Computed values

Within r2SCAN+DMFT at 600 K with J = 1.1 eV and a fixed double counting, paramagnetic, with an assumed rate for phonons, Zr2MnFe3 (space group R-3m) (j: 1.1, double counting: fixed, bands: r2scan, kelvin: 600) is found to have a paramagnetic-state electrical resistivity at 600 K from dynamical mean-field theory of 130 μΩ-cm and a paramagnetic DMFT Seebeck coefficient at 600 K of -4 μV K⁻¹.
Within r2SCAN meta-GGA, Ba3Mo2O7 (space group I4/mmm) is found to have a modulus of rigidity (G) of 67 GPa and an elastic modulus of 172 GPa.
Within r2SCAN meta-GGA, BaCuGa (space group P63/mmc) (spin-orbit: if heavy) is found to have a logarithmic average phonon frequency ω_log of 7.5 meV, a r2SCAN London penetration depth λ_L in the clean limit, including any SOC correction of 59 nm, a r2SCAN superconducting coherence length in the clean limit, including any spin-orbit correction of 181 nm, a r2SCAN Fermi-surface spread of the superconducting gap Δ_k, including any spin-orbit correction of 49 % and an electron–phonon coupling constant times mean square phonon energy (r2SCAN, including any spin–orbit correction) of 77 meV².
Within r2SCAN meta-GGA, Mo2Si (space group P-31m) is found to have a 300 K resistivity of 8-nm-wide square nanowires from r2SCAN, corrected for spin-orbit interaction where applicable of 41.5 μΩ-cm, a r2SCAN Drude scattering time τ of electrons at 300 K, including any SOC correction of 11.1 fs, a Ziman resistivity ρ_e-ph at T = 77 K (r²SCAN plus SOC correction, if any) of 6.93 μΩ-cm, an ω_p (r2SCAN + SOC correction, if any) of 3.23 eV, a temperature coefficient of resistivity (TCR) due to electron-phonon scattering at 300 K of 0.368 % per K and a resistivity anisotropy ρ_max/ρ_min (r2SCAN, with any spin-orbit correction) of 2.11.
Within r2SCAN meta-GGA, a (150) slab of HoCoSi2 (space group Cmcm) (no spin) is found to have a surface energy per unit area of 1.64 J/m².
Within r2SCAN meta-GGA, Ti3AlN (space group Pm-3m) is found to have an avg. imaginary dielectric constant from band-to-band transitions (800–2500 nm) of 27.3, an average 700–1350 nm optical absorption per particle volume for a small spherical nanoparticle in water of 6.2 μm² per μm³ and an average 400–700 nm optical absorption per particle volume for a small spherical nanoparticle in water of 11.7 μm² per μm³.
Within HSE06 hybrid DFT, Mg3CdS4 (space group P-43m) is found to have a calculated smallest direct gap of 3.77 eV, a crystal density of 2.79 g/cm^3 and an energy relative to the most stable decomposition products of 17 meV atom⁻¹.
A (103) slab of CsPt2P2 (space group I4/mmm) was studied in r2SCAN meta-GGA (remark: perhaps lowered by a distortion), where its surface energy per unit area equals 0.19 J/m².